Calculated properties

According to DFT (r2SCAN), an O atom (bonded to 1 In and 2 Ga; 2.95 Å from the defect) at an O vacancy holding one H (charge +1; as H on metal; the missing O was bonded to 1 In, 1 Ga and 1 Zn; nearest metals Ga at 1.6 Å, Zn at 2.1 Å, In at 2.5 Å, Zn at 3.0 Å and In at 3.6 Å) in InGaZnO₄ in a low-density amorphous state at 5.24 g/cm³ (remark: not checked against measurements; a learned potential made the glass; without the cell's charged background, about 0.2 eV higher per unit of positive charge; with the core hole its sign may differ) has an O 1s binding energy shift without final-state effects, relative to the O average in the defect-free film of 0.51 eV and an O 1s binding energy shift in the initial-state approximation, relative to the same atom without the defect of 0.43 eV.